Computed values

Crystal & Symmetry & Case & Theory & Remark & E − E_1T [meV per atom] \\
\hline
PtSe2 & P63/mmc & - & r²SCAN+rVV10 & doubtful: it includes the strain energy of another functional's geometry & 446.9 \\
MgCl2 & Cmcm & - & PBE+D3(BJ) & - & 225.6 \\
HfSe$_2$ (hafnium diselenide) & Pa$\bar{3}$ & - & optB88-vdW & - & 290.2 \\
CrSe$_2$ (chromium diselenide) & Fd$\bar{3}$m & - & MACE-MPA-0 (machine-learned potential) & doubtful: it includes the strain energy of another functional's geometry & 20.14 \\
NbTe2 & Pa-3 & - & optB86b-vdW & doubtful: it includes the strain energy of another functional's geometry & 367.1 \\
PtS2 & Pa-3 & - & MACE-MPA-0 (machine-learned potential) & doubtful: it includes the strain energy of another functional's geometry & 261.6 \\
HfS$_2$ (hafnium disulfide) & P6$_3$/mmc & - & PBE+D3(BJ) & - & 216.3 \\
CrS$_2$ (chromium disulfide) & Fd$\bar{3}$m & initial space group R$\bar{3}$m & DFT-LDA & doubtful: it includes the strain energy of another functional's geometry & 32.34 \\